Calculated properties

| Compound | Space group | Case | Method | Result |
|---|---|---|---|---|
| Mo6Ag | Fmmm, No. 69 | - | DFT-PBEsol | cell volume per atom 15.5 Å3/atom |
| YNiZn3(001) surface | P2_1/m, No. 11 | t_film = 13.0 Å | DFT-PBEsol | surface energy γ 1.31 J/m² |
| LaTiPO | P4/nmm, No. 129 | substitutional Zr on the La site, sublattice concentration 1/8 | DFT-PBEsol | substitution energy E_sub 1.00 eV |
| ordered In0.5Ga1.5NSb | Cm, No. 8 | - | DFT-PBEsol | bulk modulus B0 80 GPa |
| Li2CdSiTe2Se2 | C2, No. 5 | - | rev-vdW-DF2 | mh* (harmonic average over directions) 1.312 m0; ΔH_mix relative to Li2CdSiSe4 (I-42m) and Li2CdSiTe4 (I-42m) 3.113 meV/atom |
| LiAuS2 | C2/m, No. 12 | substitutional P on the S site, doped with 12.5% phosphorus | DFT-PBEsol | a-axis length 7.751 angstrom; lattice parameter b 3.580 angstrom; unit-cell parameter c 6.304 angstrom; average nearest-neighbor distance at the 5-coordinate dopant site 2.595 angstrom; relative change in volume per atom -0.075 % |
| Ta2WGe6 | C222, No. 21 | substitutional Ga on the Ge site (next to 5 Ge, 2 Ta and 3 W), sublattice concentration 1/24 | DFT-r2SCAN | density of states N(E) averaged over approximately EF ± 0.4 eV 0.295 states/eV per atom |
| CuIn6Sb2(10-10) surface | P-62m, No. 189 | t_film = 20.4 Å | DFT-r2SCAN | electron work function 4.20 eV |